Computed values

formula & symmetry & method & high-frequency dielectric constant ε_∞ (r2SCAN) \\
\hline
O3SeTl2 & P-3 & r2SCAN meta-GGA & 4.59 \\